With DFT-HSE06, we obtain for the N_O defect in a-In-Ga-Zn-O with a cation ratio of In:Ga:Zn = 2:1:3 (in place of an O atom that had two Zn neighbors at 1.85 and 2.10 Å and one In neighbor at 2.15 Å) (remark: a learned potential made the glass; not checked against measurements, and a related check on crystals missed; one site in one model) a reaction energy of filling the O vacancy (negative if favourable) (from ½N2, charge 0 when empty and -1 when filled, Fermi level at the conduction band minimum) of 1.34 eV and a reaction energy of filling the O vacancy (negative if favourable) (from ½N2, charge +2 when empty and -1 when filled, Fermi level at the conduction band minimum) of 1.49 eV. With LC-ωPBE-D3(BJ)/SMD//B3LYP-D4 with no outer waters and a literature proton hydration energy, we obtain for the aqueous equilibrium [Cu(C2H4NO2)(H2O)4]⁺ ⇌ [Cu(C2H4NO2)(OH)(H2O)2] + H2O + H⁺ (ligand, in any protonation state: glycinate) (remark: the same calculation in ωB97M-V/SMD missed its lab check; the method's mean absolute error on like measurements is 4.1 log units) a pKa at 25 °C of 7.3. Calculations on an O atom (bonded to 1 In and 3 Zn; 2.80 Å from the defect) at interstitial H (charge +1; as a hydroxyl; nearest metals Zn at 2.5 Å, Zn at 2.5 Å, Zn at 2.6 Å, Zn at 2.6 Å and Zn at 2.6 Å) in amorphous In-Zn oxide (In:Zn = 1:3) with DFT-r2SCAN (remark: not checked against measurements; a learned potential made the glass; includes a lasting rearrangement of the glass; without the cell's charged background, about 0.2 eV higher per unit of positive charge; with the core hole its sign may differ) yield an initial-state O 1s binding-energy shift (relative to its element's mean in the defect-free film) of 0.02 eV and an initial-state O 1s binding-energy shift (relative to the same atom without the defect) of 0.24 eV. With ωB97X-D3(BJ), we obtain for the gas-phase reaction MoH2Cp2 + HOSiH2OSiH2OH → MoH(OSiH2OSiH2OH)Cp2 + H2 (second reactant: a molecular model of a pair of neighbouring silanols; surface modeled: silica) a H-O Mayer bond order (longer reacting bond in the second reactant) of 0.93.